Simulation summary

Crystal & Space group & Functional & Elastic modulus C$_{13}$ [GPa] & Elastic modulus C$_{33}$ [GPa] & Elastic modulus C$_{44}$ [GPa] \\
\hline
LaCaNaBr$_{6}$ & P312 & AM05 & 20.56 & 30.97 & 12.90 \\